Simulation summary

Q: What does PBEsol give for Ga6NAs5 in P3m1?
A: The D_calc is 5.379 g/cc, the mean NN distance is 2.321 Å, the cell length a is 3.879 Å, the lattice parameter c is 19.12 Å and the mean distance d_avg of the 4 nearest atoms from the N site is 2.201 Å.